{"compound": "one sulfur atom introduced into the amorphous Ti37Al27C36 structure", "system": "mean over cells", "method": "r²SCAN on a learned potential's geometries", "remark": "a learned potential made the glass; too high, as those sites weren't relaxed in DFT", "median energy of its other sites above the most stable [eV]": 2.85}
{"compound": "one chlorine atom introduced into the amorphous W2N structure", "system": "mean over cells", "method": "r²SCAN on a learned potential's geometries", "remark": "a learned potential made the glass; too high, as those sites weren't relaxed in DFT", "median energy of its other sites above the most stable [eV]": 3.62}